First-principles data

crystal	symmetry	theory	result
Fe2Pa	P63/mmc, No. 194	r2SCAN	magnetization M 1.19 Bohr magnetons per atom
Al2PtMn	P4/mmm, No. 123	r2SCAN	bulk modulus B 125 GPa